Calculated properties

[DFT (LDA)] Sr3SSe2 (P-3m1), (11-20) surface, 6.5 Å film (remark: doubtful: it includes the strain energy of another functional's geometry): γ_surf = 1.0 J/m^2
[DFT (LDA)] GaSBr (Pmn21, orthorhombic), nanosheet, number of layers: 3: E_vac − E_CBM = 4.1 eV
[DFT-PBEsol] Cd5HgSe6 (R3, rhombohedral), Bi incorporated on the Se sublattice (Bi_Se) (site 3 of 4), substitution level 1/12: energy of substitution = 2.5 eV
[DFT (LDA)] Pt7Ag4 (C2/m, monoclinic) (remark: doubtful: it includes the strain energy of another functional's geometry): formation enthalpy = 0.0 eV per atom
[HSE12s] Ag2HgI4 (I-42m), (101) surface, 22.6 Å film (remark: doubtful: it includes the strain energy of another functional's geometry): γ_surf = 0.1 J/m^2
[DFT-PBEsol] Fe2B (I4/mcm, tetragonal): a = 4.983 angstrom, unit-cell parameter c = 4.156 angstrom, crystal density = 7.884 g/cc, average nearest-neighbour interatomic distance = 2.113 angstrom, shortest interatomic distance d_min = 2.078 angstrom; vs lab value: a = 5.109, c = 4.248 Å (CuAl2 type), density = 7.34 g/cm³ (298 K)
[PET-MAD-S 1.6 (machine-learned potential)] K3ScF6 (C2/m, monoclinic): volume per atom = 17 Å³ per atom
[DFT-r2SCAN] Sr3Au4Cu2 (C2/m): a = 11.36 angstrom, b lattice parameter = 4.534 angstrom, unit-cell parameter c = 8.897 angstrom, crystal density = 8.919 g/cc, average nearest-neighbour interatomic distance = 2.782 angstrom, ∠(a, c) of the conventional cell = 106.9 degrees
[DFT-PBEsol] Nb5Ir4Pd (P4/mmm, tetragonal): volume per atom = 16 Å³ per atom
[DFT-r2SCAN] SrIrNiZn, (11-20)-oriented slab, thickness of about 8 Å, with substitution of the outermost Ir by Pt: calculated E_gap = 0.0 eV
[DFT-r2SCAN] CsSiP2O7F (P21), Ge substituting for P (site 2 of 2), 1 in 8: energy of substitution = 5.1 eV
[DFT-PBEsol] BaMoO3 (R-3m, rhombohedral): near-Fermi-level density of states (DOS, window half-width ≈ 0.4 eV) = 0.413 states/eV per atom, spin polarization near E_F = 29.63 %, maximum local spin moment = 0.521 μB